Sr<sub>3</sub>IrIn<sub>3</sub>Ge<sub>2</sub> (P-62m)
functional: r2SCAN
interband ε2 (0.5 eV): 10
interband ε2 (0.75 eV): 13
interband ε2 (1 eV): 23
interband ε2 (1.25 eV): 22
interband ε2 (1.5 eV): 22
interband ε2 (2 eV): 22

Rh<sub>3</sub>Zn<sub>2</sub>Ga (P4/mmm)
functional: r2SCAN
interband ε2 (3 eV): 12
interband ε2 (5 eV): 4.5

Au<sub>7</sub>Al (Fm-3m)
functional: r2SCAN
interband ε2 (3 eV): 9.6
interband ε2 (5 eV): 4.8

ScAg<sub>2</sub>Au<sub>8</sub> (C2/m)
functional: r2SCAN
interband ε2 (0.5 eV): 78
interband ε2 (0.75 eV): 72
interband ε2 (1 eV): 52
interband ε2 (1.25 eV): 39
interband ε2 (1.5 eV): 32
interband ε2 (2 eV): 15

Zr<sub>9</sub>Mo<sub>4</sub>Ru (P6<sub>3</sub>/mmc)
functional: r2SCAN
interband ε2 (0.5 eV): 127
interband ε2 (0.75 eV): 74
interband ε2 (1 eV): 56
interband ε2 (1.25 eV): 43
interband ε2 (1.5 eV): 36
interband ε2 (2 eV): 28

Sc<sub>2</sub>Ru<sub>3</sub>Sn<sub>5</sub> (I-43m)
functional: r2SCAN
interband ε2 (0.5 eV): 23
interband ε2 (0.75 eV): 15
interband ε2 (1 eV): 13
interband ε2 (1.25 eV): 11
interband ε2 (1.5 eV): 14
interband ε2 (2 eV): 17

La3Pt8Ag (R3m)
functional: r2SCAN
interband ε2 (3 eV): 15
interband ε2 (5 eV): 9.0

IrGaAl (Pnma)
functional: r2SCAN
interband ε2 (0.5 eV): 5.2
interband ε2 (0.75 eV): 5.4
interband ε2 (1 eV): 7.3
interband ε2 (1.25 eV): 7.8
interband ε2 (1.5 eV): 8.4
interband ε2 (2 eV): 11

Sc<sub>4</sub>ZnGeC<sub>2</sub> (P-6m2)
functional: r2SCAN
interband ε2 (3 eV): 8.0
interband ε2 (5 eV): 5.7

CaZnAs<sub>2</sub> (P4/nmm)
functional: r2SCAN
interband ε2 (3 eV): 7.9
interband ε2 (5 eV): 14

LaY<sub>2</sub>Se<sub>3</sub> (P-3m1)
functional: r2SCAN+rVV10
interband ε2 (0.5 eV): 18
interband ε2 (0.75 eV): 5.4
interband ε2 (1 eV): 2.9
interband ε2 (1.25 eV): 2.3
interband ε2 (1.5 eV): 1.9
interband ε2 (2 eV): 2.5

LaAuZn (P63/mmc)
functional: r2SCAN
interband ε2 (0.5 eV): 69
interband ε2 (0.75 eV): 61
interband ε2 (1 eV): 41
interband ε2 (1.25 eV): 31
interband ε2 (1.5 eV): 20
interband ε2 (2 eV): 10